DFT results

According to RPBE, cobalt substituted for aluminum at the coincidence interface of RuAl(110) and oxygen-terminated alpha-quartz SiO2(0001) (one solute atom per 1.26 nm², with SiO2 strained 1.1% and -1% to fit a 10:6 surface-cell match at 0° rotation) (remark: the same calculation in r2SCAN missed its lab check; an idealized interface, with no sites tried inside the SiO2; the partner has distorted; the host has moments that may be an artifact; the interface was relaxed in a higher electronic state; may depend strongly on the coverage; the conductor would break within itself first; the fracture surfaces are metastable; the bare oxygen-rich face may have a lower form) has a change in Griffith work of interfacial separation per solute atom (Rice-Wang, negative if embrittling), solute on the RuAl fracture surface of -0.40 eV.
At the LAK on r2SCAN geometries level, a Zn atom (bonded to 4 O; 1.84 Å from the defect) at an O vacancy (charge +2; the missing O was bonded to 4 Zn; nearest metals Zn at 1.8 Å, Zn at 2.1 Å, Zn at 2.4 Å, Zn at 2.5 Å and Ga at 3.0 Å) in amorphous Ga-Zn mixed oxide with a molar Ga-to-Zn ratio of 1:1 (remark: such values missed their lab check; a learned potential made the glass) shows a ⁶⁷Zn NMR quadrupolar coupling parameter C_Q of 24.3 MHz.